Simulation summary

fluorinated m-HfO2(-111) with 18.3 F/nm², top Hf atom (originally bonded to 6 F; already out on the surface, 6.3 Å from its lattice site) carrying 2 OH (the surface has 2 F fewer), in a rebuilt form of the surface, 1.31 nm² cell / r2SCAN+rVV10 (remark: the surface has many rebuilt forms, and lower ones may exist; the surface is metastable, as it has a lower form) / Bader charge q of the hafnium atom: 2.83 e / net Bader charge of all ligands: -1.30 e / Δz(Hf), outward positive: -1.32 Å / minimum Hf-surface bond length: 2.12 Å / remaining surface coordination of the Hf atom, ligands excluded: 2
HfF4 (-111), top Hf atom (originally bonded to 6 F) carrying 1 NMe2 (the surface has 1 F fewer), 1.78 nm² cell / r2SCAN+rVV10 / Bader charge q of the hafnium atom: 2.75 e / net Bader charge of all ligands: -0.44 e / Δz(Hf), outward positive: 0.03 Å / minimum Hf-surface bond length: 2.09 Å / remaining surface coordination of the Hf atom, ligands excluded: 4
Hf_Mo defect in an MIM stack of amorphous Al2O3 between Mo(110) electrodes with an excess of 6.2 O/nm², in the electrode's outer plane at interface 1, at a site bonded to 6 Mo + 3 O, 8.9×10¹³ per cm² / LAK (remark: one site in one model) / charge state of the Hf atom by Bader charge partitioning: 1.93 e
AlInP2 [P-4m2, No. 115], Hf_{Al} / r2SCAN / hafnium Bader net charge at a total defect charge of +1: 1.95 e